TiSn3O8 in No. 71, +2% biaxial strain parallel to (001) by DFT-LDA → calculated direct band gap 1.412 eV
Pb3HgSSe3 in No. 8 by HSE06 hybrid DFT → bulk elastic modulus 24 GPa
Cu5SnSi in P4/mmm, -2% uniaxial strain along [110] by r2SCAN meta-GGA → atomic volume 13.8 Å^3/atom
Sr2CuSb in No. 225 by GGA-PBEsol (remark: without LO-TO splitting) → highest phonon wavenumber at q = 0 (without LO–TO splitting) 122 cm^-1
Hf9Pd11 in No. 87 by r2SCAN meta-GGA → density of states within about 0.4 eV of the Fermi energy 0.640 states/eV per atom
LiBSe2 in No. 122, uniaxial strain ε = -0.5% along [001] by rSCAN → atomic volume 17.7 Å^3/atom
ZrTiWTe6 in No. 163 by r2SCAN+rVV10 → E_f -0.55 eV per atom
CaYCu2Ga in Imm2 by HISS → calculated electronic band gap 0.00 eV
PtZrTiSe6 in No. 8 by PBEsol+DMFT → long-time d-shell moment in the paramagnet (maximum over sites) 0.035 μ_B, maximum equal-time d-shell moment 1.452 μ_B
Co2PdPt4 in No. 107 by MACE-MPA-0 (machine-learned potential) → Hill-averaged shear modulus GH 83.08 GPa, Young's modulus (Voigt–Reuss–Hill average) 222.9 GPa, C11 389.6 GPa, C12 125.8 GPa, C13 194.6 GPa, C33 304.6 GPa
Al4S4SeTe in No. 12 by GGA-PBEsol → average of the 5 shortest interatomic distances from the Al site 2.667 Å
HgCd5S4Te2 in No. 156 by r2SCAN meta-GGA → atomic volume 28.6 Å^3/atom